DFT results

TiPd2Cd (P4/mmm) was studied in r2SCAN meta-GGA, where its electronic DOS in a window of about ±0.4 eV centered on the Fermi energy equals 0.839 states/eV per atom.

Within r2SCAN meta-GGA, the point defect Sb_Ge (site 3 of 3) in ScMn6Ge6 (P6/mmm, No. 191) (substituted fraction x = 1/18) is found to have a length of lattice vector a of 5.121 Å, a c-axis lattice parameter of 8.155 Å, an average distance from the dopant site to its 8 nearest neighbors of 2.724 Å and a volumetric strain based on volume per atom of 1.043 %.

A (0001)-oriented surface of Ca2Ag6Zn (P-3m1, No. 164) (12.1 Å slab) was studied in r2SCAN+D3(BJ)-ATM, where its surface formation energy equals 0.92 J/m2.

Ti2Sn (P63/mmc) was studied in DFT (PBEsol), where its electronic DOS in a window of about ±0.4 eV centered on the Fermi energy equals 0.911 states/eV per atom.

Within AM05, the point defect Hg_Zn in ScHf2Rh4Zn (R-3m, No. 166) (substituted fraction x = 1/4) (remark: doubtful: it includes the strain energy of another functional's geometry) is found to have a ΔE_sub of 0.75 eV.

Within HSE06 hybrid DFT, the (100) surface of CoPS (Pca21) (10.7 Å film) is found to have an ionization potential (IP) of 5.62 eV.

Within r2SCAN+D3(BJ), a 2D sheet of PtNb2S6 (C2/m, No. 12) (2-layer stack) is found to have an electronic DOS in a window of about ±0.2 eV centered on the Fermi energy of 0.133 states/eV per atom.

Within HSE06 hybrid DFT, the point defect Sn_V in AlVO4 (aluminium orthovanadate) (C2/m, No. 12) (substituted fraction x = 1/6) (remark: doubtful) is found to have a calculated largest spacing between adjacent energy levels near the Fermi level of 2.166 eV.